DFT results

Crystal  Symmetry  System  Method  Remark  Dopant donor ionisation energy from the conduction-band edge [eV]  Energy separation between the deepest defect level and the nearest band edge [eV]
calcium carbide (Ca$_2$C$_3$)  C2/m, no. 12  nitrogen substitutional on carbon  a hydrogen-like model (on r2SCAN+rVV10's band mass)  a hydrogen-like estimate  0.03  0.03
LiCu2Cd4Ga3Se10  C2  In on Cd's site  a hydrogen-like model (on r2SCAN's band mass)  a hydrogen-like estimate  0.02  0.02